When the CsCl-type RuAl Σ3 (112)[1-10] symmetric tilt boundary with Ta replacing Al (4.59 solute atoms per nm²) is calculated with r²SCAN, the minimum Ta-Ru distance is 2.58 Å, the minimum Ta-Al distance is 3.02 Å, the Bader charge of the Ta solute is 1.36 e and the expansion normal to the boundary relative to the clean boundary is 0.14 Å.
We ran detailed balance with unit sticking on optB88-vdW//rev-vdW-DF2 on SiCl3F adsorbate on Mo5Si3(110), Si-terminated (remark: the same calculation in rev-vdW-DF2 missed its lab check on binding energies) and found that its log10(k_d/s⁻¹) for desorption at 200 °C is 11.4, its log10(k_d/s⁻¹) for desorption at 300 °C is 12.2 and its log10(k_d/s⁻¹) for desorption at 400 °C is 12.6.
When a surface Ir atom (bonded to 9 Ir, and to O of the adsorbate; 0.1 Å above the adsorbate-free surface's top heavy atom) beside intact adsorbed AlMe2(OiPr) on adsorbate-free Ir (111) facet (coverage 0.98 per nm²) is calculated with r2SCAN+rVV10 (remark: partly dissociated, with a bond stretched by over 18%), the minimum bond distance r_min(Ir–Ir) is 2.67 Å, the maximum Ir–Ir bond length is 2.80 Å and the bond length between surface Ir and adsorbate O is 2.15 Å.
We ran GGA-PBEsol on a 3-atom Ta cluster on α-cristobalite SiO2(101) with 4.9 single silanols per nm² (lowest form found, unreacted with the surface) (remark: the same calculation in r2SCAN+rVV10 missed its lab check; may include a change of the surface itself; a much lower form may have been missed; rests on an intact structure that is metastable against reacting with the surface; a cluster reacted with the surface in this method; the heaped form may be barely stable, or a saddle) and found that its per-atom energy with the bulk metal as zero is 4.19 eV and its mean adsorption energy per atom relative to free atoms (positive = exothermic) is 4.74 eV.
When bulk InP (F-43m) in which 3.12% of the indium sites are occupied by germanium (impurity density 6.1×10²⁰ cm⁻³) (periodic array of neutral dopants, at the undoped r2SCAN+rVV10 lattice, no spin-orbit coupling) is calculated with TASK on r2SCAN geometries (remark: not checked against measurements; its carriers are neither clearly free nor bound), the supercell magnetic moment per dopant atom is 0.81 μ_B, the μ(Ge) is 0.17 μ_B and the moment carried by the atoms neighbouring germanium is 0.24 μ_B.
We ran optB88-vdW//rev-vdW-DF2 on CH3NCH* → CH3NC* + H* on Rh(111) (remark: not checked against measurements) and found that its ΔE_rxn (species adsorbed separately) is 0.03 eV.
We ran r2SCAN on r2SCAN+rVV10 geometries on intact adsorbed GaMe3 on bare (10-10) face of AlN (coverage 1.08 per nm²) (remark: partly dissociated, with a bond stretched by over 18%; at best metastable, as a reacted form is lower) and found that its adsorbate-induced VL shift vs. the surface before adsorption is -0.02 eV.
We ran ωB97M-V/C-PCM//B3LYP-D4 with no outer waters on [Cr(H2O)6]³⁺(aq) + NH2OH(aq) ⇌ [Cr(NH2OH)(H2O)5]³⁺(aq) + H2O (ligand, in any protonation state: hydroxylamine) (remark: the same calculation in ωB97M-V/SMD missed its lab check) and found that its log10 of the complex formation constant at 25 °C is 9.6.
We ran HSE06 on r2SCAN geometries on a Ga atom (bonded to 4 O; 2.65 Å from the defect) at interstitial H (charge -1; as H on metal; nearest metals In at 1.7 Å, In at 2.0 Å, Ga at 2.6 Å, Ga at 2.7 Å and Ga at 3.5 Å) in amorphous 3:2:1 indium-gallium-zinc oxide (remark: such values missed their lab check; a learned potential made the glass; usually not the lowest form at this charge) and found that its C_Q(⁷¹Ga) is -17.5 MHz.
We ran r²SCAN on an O atom (bonded to 3 Ga; 3.88 Å from the defect) at interstitial H (charge +1; as a hydroxyl; nearest metals Ga at 2.4 Å, Ga at 2.6 Å, Ga at 2.6 Å, Ga at 3.1 Å and Ga at 3.4 Å) in Ga2O3 in the amorphous phase (remark: not checked against measurements; a learned potential made the glass; includes a lasting rearrangement of the glass; without the cell's charged background, about 0.2 eV higher per unit of positive charge; with the core hole its sign may differ) and found that its initial-state contribution to the O 1s binding energy shift from the average over O atoms in the defect-free film is -0.21 eV and its initial-state ΔBE(O 1s) vs. the same atom without the defect is -0.02 eV.
When polar orthorhombic (Pca21) ZrO2 with La on 12.5% of the cation sites and Ta on 12.5% of the cation sites (stress-free, one quasi-random Zr24La4Ta4O64 cell) is calculated with r²SCAN (remark: not checked against measurements; the polar phase is strongly distorted; uncertain, as one strain is very soft), the K_VRH is 137 GPa and the shear modulus G (VRH) is 47 GPa.
When an As-for-O substitution in t-hafnium oxide is calculated with HSE, the d_min(As–Hf), q = -1 is 2.45 Å and the arsenic displacement from the lattice site in the -1 charge state is 0.44 Å.
We ran PBE0-D3(BJ)//ωB97X-D3(BJ) on electron-impact cracking of ZnF(NH2) gas to ZnF⁺ + NH2 + 2e⁻ (remark: not checked against measurements) and found that its E_th (thermochemical, 0 K) is 12.89 eV.
When the band of the symmetric Si-H stretch of SiH3 bonded to Si (one mode per cell) at the reacting site after the step SiH4(g) → SiH3* + H* (at the two atoms of one dimer (bare Si and bare Si)) on clean Si0.5Ge0.5(001)-2×1 (2.5 nm² cell) is calculated with rev-vdW-DF2 (remark: the product may have lower forms), the average length of the bonds undergoing the stretching vibration is 1.499 Å.
When an O atom (bonded to C and Hf; accepting an H bond from N; one of 3 alike) of intact adsorbed Hf(OMe)4 on amorphous Si3N4 with 4.3 NH2 and 4.3 NH per nm² (coverage 0.86 per nm²) is calculated with PBEsol ΔSCF on r2SCAN+rVV10 geometries (remark: its lab check passed, but had no case like this; one small patch, and a learned potential made the glass; the surface is metastable, as it has a lower form), the O 1s binding energy (referenced to the vacuum level of the adsorbate-free surface, calibrated to one measured line) is 535.59 eV.
When an O atom (in C5H13O2Si; bonded to C and Si) of reacted Si(nPr)(OMe)3 (split into C5H13O2Si (on Mo) and CH3O (on Mo)) on adsorbate-free Mo (110) facet (coverage 0.65 per nm²) is calculated with RPBE ΔSCF on r2SCAN+rVV10 geometries (remark: its lab check passed, but had no case like this; other products may be lower), the O 1s core-level binding energy relative to E_F (calibrated against one experimental peak) is 532.26 eV.